Calculations on SbSiTe3 [R-3, rhombohedral] (scheme: MBD-FI, parts: layers) with HSE06+TS (on r²SCAN+rVV10's structures) yield a HSE06+TS exfoliation energy of 15.9 meV Å⁻². With HSE06+TS (on r²SCAN+rVV10's structures), we obtain for Sn2O3 [R-3] (scheme: MBD-FI, parts: layers) a HSE06+TS exfoliation energy of 18.1 meV Å⁻². With HSE06+TS (on r²SCAN+rVV10's structures), we obtain for manganese bismuth telluride [R-3m, rhombohedral] (scheme: MBD-FI, parts: layers) a HSE06+TS exfoliation energy of 17.4 meV Å⁻².